When the etch step (*Si)(*SiH)2SiH + CF3(g) → (*Si)(*SiH)2Si• + CHF3(g) (CF3• taking H) on Si(110), with one H on each top Si atom (1.25 nm² cell) is calculated with transition-state theory on rev-vdW-DF2//r2SCAN+rVV10 (remark: r2SCAN+rVV10 missed its lab check on barriers; semilocal DFT tends to lower or remove radicals' barriers), the log base 10 of the number of barrier crossings per second per open site from the gas at 250 °C and 1 Torr is 4.1 and the log base 10 of the number of barrier crossings per second per open site from the gas at 600 °C and 1 Torr is 3.7. When the reaction O-HfCl3* + HCOOH → O-HfCl2(O2CH)* + HCl (co-reactant's ligand exchange; following O-H* + HfCl4 → O-HfCl3* + HCl; the grafted Hf is bonded to one O and one OH of the surface) on alpha-cristobalite SiO₂ (101) surface, single silanol coverage 4.9 /nm² (periodic surface cell, 1.63 nm²) is calculated with transition-state theory on ωB97M-V//r2SCAN+rVV10 (remark: r2SCAN+rVV10 missed its lab check on barriers; the products lie above the transition state; the saddle may be that of another motion), the decadic logarithm of the rate per available site in 1/s, from the gas phase over the barrier, at 1 Torr and 200 °C is 1.8, the decadic logarithm of the rate per available site in 1/s, from the gas phase over the barrier, at 1 Torr and 300 °C is 1.7, the decadic logarithm of the rate per available site in 1/s, from the gas phase over the barrier, at 1 Torr and 400 °C is 1.6, the log10 of the rate coefficient in s⁻¹ for crossing the barrier out of the adsorbed state at 100 °C is 0.1, the log10 of the rate coefficient in s⁻¹ for crossing the barrier out of the adsorbed state at 200 °C is 2.9 and the log10 of the rate coefficient in s⁻¹ for crossing the barrier out of the adsorbed state at 300 °C is 4.6.